First-principles data

| formula | space group | system | method | remark | result |
|---|---|---|---|---|---|
| Ta2Te3 | - | Se_Te center (site 1 of 3) in a sheet, 1/18 substitution | DFT-HSE06 | - | density of states within about 0.4 eV of the Fermi level 0.191 states/eV per atom |
| PrRu4As12 | Im-3 | Ir substituting for Ru, 1 in 8 | DFT-PBEsol | - | density of states within about 0.4 eV of the Fermi level 0.613 states/eV per atom; spin polarisation near the Fermi level 55.00 %; net spin moment of the cell 3.486 μB; largest spin moment on one atom 1.905 μB |
| Sc3Te4 | Cmmm | Br_Te center (5-fold site), 1/16 substitution | DFT-PBEsol | - | density of states within about 0.4 eV of the Fermi level 0.425 states/eV per atom |
| Hf3AlN | Cmcm | - | TASK | - | density of states within about 0.4 eV of the Fermi level 0.417 states/eV per atom |
| Pd2Ni2GeTi | P4mm | - | optPBE-vdW | doubtful: the average over energy may be far from the value at the Fermi level itself, and can even change the other way | density of states within about 0.4 eV of the Fermi level 0.590 states/eV per atom |
| Pt6Ga8Si | R-3 | neutral Pt vacancy, 30-atom cell | N12 | - | density of states within about 0.4 eV of the Fermi level 0.260 states/eV per atom |
| Ti2S3 | R-3 | Ru substituting for Ti (site 2 of 3), 1 in 12 | DFT-HSE06 | - | density of states within about 0.4 eV of the Fermi level 0.330 states/eV per atom |
| Mg4Pt5Sn6 | Cm | - | DFT-r2SCAN | - | density of states within about 0.4 eV of the Fermi level 0.382 states/eV per atom |
| TiPd2 | I4/mmm | In_Pd center, 1/18 substitution | r2SCAN+rVV10+SOC | - | density of states within about 0.4 eV of the Fermi level 0.526 states/eV per atom |
| Hf2TiMoN2 | Amm2 | S_N center (next to 4 Hf, 1 Mo and 1 Ti), 1/8 substitution | MS-PBEl | - | density of states within about 0.4 eV of the Fermi level 0.561 states/eV per atom |
| Sc2Ta3C4 | C2/m | - | AM05 | - | density of states within about 0.4 eV of the Fermi level 0.315 states/eV per atom |
| MoAl5 | R-3c | In substituting for Mo, 1 in 8 | rev-vdW-DF2 | - | density of states within about 0.4 eV of the Fermi level 0.351 states/eV per atom |
| ZrAuInSn | Pmmm | neutral In vacancy, 32-atom cell | DFT-r2SCAN | - | density of states within about 0.4 eV of the Fermi level 0.392 states/eV per atom |
| Zr2NiAl8 | P4/mmm | - | DFT (LDA) | - | density of states within about 0.4 eV of the Fermi level 0.388 states/eV per atom |
| Co2AlSi2 | P-3m1 | - | DFT-PBEsol | - | density of states within about 0.4 eV of the Fermi level 0.338 states/eV per atom |
| A15 V3Pd | Pm-3n | Mn substituting for Pd, 1 in 8 | HISS | - | density of states within about 0.4 eV of the Fermi level 0.651 states/eV per atom |